GFN1-xTB (tight binding) gives NbWS2Se2 [P3m1] a D(E) averaged from about 0.4 eV below to about 0.4 eV above E_F of 0.524 states/eV per atom. PBEsol gives Ag2CuSn (100) [P21/m] (slab thickness = 9.8 Å) an average nearest-neighbour interatomic distance of 2.696 angstrom, a geometric slab thickness excluding atomic radii of 7.953 angstrom and a smallest interatomic separation of 2.628 angstrom. r2SCAN+rVV10 gives a freestanding sheet of 6R-PbI2 [R-3m] (1-layer) an EA of 3.67 eV. r2SCAN+rVV10 gives CoNiSi2 [Pmm2] a D(E) averaged from about 0.2 eV below to about 0.2 eV above E_F of 0.239 states/eV per atom, a mean magnitude of the group velocity on the Fermi surface of 5.323 10⁵ m/s, an electron spin polarization in an energy window around E_F of -26.27 % and a maximum spin magnetic moment on a single atom of 0.531 μB. PBE gives the (11-20) surface of CSi3 [R3m] (4.9 Å film) a work function of 5.04 eV. PBE predicts that TiTaC2 (11-20) [R-3m] (slab thickness = 9.3 Å) has a work function of 3.98 eV. PBEsol gives HfZrO4 (010) [Pc] (slab thickness = 5.0 Å) an EA of 3.84 eV. SevenNet-l3i5 (machine-learned potential) gives CsSeO4 (001) [I41/amd] (slab thickness = 14.6 Å) a surface energy γ of 0.08 J m-2.